Calculated properties

r2SCAN+rVV10 gives zinc-blende ZnTe(110)/zircon-type HfSiO4(100) a work of separation of 0.664 J/m², a shortest distance across of 2.07 Å and an interface dipole of 0.144 eV.
r2SCAN+rVV10 gives cubic GaN(110)/orthorhombic Sc2Se3(001) a work of separation of 0.914 J/m², a shortest distance across of 2.12 Å and an interface dipole of 0.327 eV.